SrPd2Sn [R-3m] was studied in r²SCAN, where its real relative permittivity (n² − k²) at 633 nm equals -3.7 and its imaginary part of the dielectric function at 633 nm equals 5.9.

Within r²SCAN, BaIrB [Cmce] is found to have a reflection dip wavelength λ_dip of 660 nm and a R_min at the reflectivity dip of 41 %.

Pt6RhSc [P4/mmm] was studied in r²SCAN, where its average Sc Bader charge equals 1.71 e, its average Rh Bader charge equals 0.30 e and its average Pt Bader charge equals -0.34 e.

Within r²SCAN, Co9La2Ca [R-3m] is found to have a mean atoms-in-molecules (AIM) basin volume for Ca of 12.5 Å3, a mean atoms-in-molecules (AIM) basin volume for La of 20.1 Å3 and a mean atoms-in-molecules (AIM) basin volume for Co of 14.8 Å3.

Within r²SCAN, CuNi6Cr [P4/mmm] is found to have a bare plasma frequency ω_pl of 3.80 eV, an RMS Fermi velocity of 2.59 ×10⁵ m/s, a λ × ρ_0 of 11.5 ×10⁻¹⁶ Ω m², a minimum unscreened plasma frequency of 2.53 eV, a maximum plasma frequency of 4.29 eV and a ρλ product along the best axis of 9.30 ×10⁻¹⁶ Ω m².

Within r²SCAN, Rh2MnZr3 [P4/mmm] is found to have a modulus of rigidity (G) of 41.6 GPa, a modulus of elasticity in tension of 113 GPa, a negative ratio of transverse to axial strain of 0.36, a density of 8.22 g cm⁻³, an inverse volume compressibility of 131 GPa and a universal anisotropic index of 0.18.

In2(C2O4)3·6H2O [P21/c] was studied in r²SCAN+rVV10, where its indium 5s occupation number per atom equals 0.6, its In 5s-band center vs. VBM (occupied states) equals -6.05 eV, its indium 5p occupation number per atom equals 0.8, its In 5p-band center vs. VBM (occupied states) equals -4.91 eV, its hydrogen 1s occupation number per atom equals 0.4 and its H 1s-band center vs. VBM (occupied states) equals -6.78 eV.

Sc3Pt2Ga9 [Immm] was studied in r²SCAN, where its R at λ = 450 nm equals 56 %, its R at λ = 550 nm equals 56 %, its R at λ = 633 nm equals 58 % and its R at λ = 650 nm equals 58 %.